Computed values

Q: What does DFT-r2SCAN give for a Zn atom (bonded to 4 O; 2.45 Å from the defect) at interstitial H (charge +1; as a hydroxyl; nearest metals Zn at 2.3 Å, Zn at 2.5 Å, In at 2.6 Å, In at 2.8 Å and In at 2.8 Å) in non-crystalline In–Ga–Zn oxide with [In]:[Ga]:[Zn] = 3:1:1 (remark: not checked against measurements; a learned potential made the glass; includes a lasting rearrangement of the glass; without the cell's charged background, about 0.2 eV higher per unit of positive charge; with the core hole its sign may differ)?
A: The Zn 1s binding energy shift in the initial-state approximation, relative to the Zn mean in the pristine film is 0.07 eV and the initial-state zinc 1s core-electron binding energy minus that of the same atom without the defect is -0.17 eV.

Q: What does LAK with a full core hole on r²SCAN geometries give for an O atom (neighbours In at 2.07 Å (which has 5 O), In at 2.21 Å (6 O), In at 2.26 Å (6 O), In at 2.51 Å (5 O); 2.67 Å from the defect) at an O vacancy (charge 0; the missing O was bonded to 4 In; nearest metals In at 1.4 Å, In at 2.0 Å, In at 2.4 Å, In at 2.5 Å and Zn at 3.3 Å) in amorphous In-Zn-O with In:Zn = 1:1 (1 eV broadening, energy scale calibrated to ZnO's measured peak) (remark: not checked against measurements; a learned potential made the glass)?
A: The oxygen K-edge photoabsorption cross section at peak 1 of 4 is 0.78 Mb, the X-ray absorption cross-section σ at the 2nd of 4 O K-edge peaks is 0.74 Mb, the O K-edge XAS peak height (absolute cross section, 3rd of 4 peaks) is 0.74 Mb and the absolute height of the 4th of 4 oxygen K-edge XAS peaks is 0.38 Mb.

Q: What does rev-vdW-DF2 give for an ordered monolayer of the sulfonic acid C8H18O3S (R-SO3H → RSO3* + ½ H2, R = octyl) on pristine Rh(111) (3.22 molecules per nm², 1 per cell)?
A: The number of gauche dihedrals in the tail chains is 0 per cell, the mean molecule–substrate bond count is 3 per molecule and the mean molecule–substrate oxygen–rhodium bond distance is 2.23 angstrom.

Task: estimate the DFT-r2SCAN result for an O vacancy with added NH near the interface of amorphous Al₂O₃ on amorphous SiO₂ (1.2 Å into the amorphous Al2O3 from interface 1) (remark: one site in one model; the passivant doesn't stay bonded at the defect; not checked against measurements).
Answer: binding energy (positive if bound) relative to a free NH radical, charge +1 before and after 4.74 eV